DFT results

HfO2 (Pca21), Lu on Hf's site, charge 0, spin 1/2, about C1 symmetry, nucleus: Hf with 7 O at 2.05 to 2.20 Å, 3.17 Å from the atom with the most spin | PBEsol on HSE06 geometries (remark: a lower, rearranged state exists; the defect's images may have set the spin's place; the electron may be partly the host's own) | N↑ − N↓ in the atom's Voronoi cell -0.004 electrons